Computed values

crystal  space group  functional  result
0.95 µm AlInP2 film with a doping density of 1 × 10^15 cm^-3  -  DFT-PBEsol  energy above the binaries 10.8 meV per atom
Zr4Cu7Al4  Pm  DFT-r2SCAN  density 6.38 g/cm³; energy above competing phases 78 meV/atom; cohesive energy 4.63 eV/atom; states at Fermi level 0.41 per eV per atom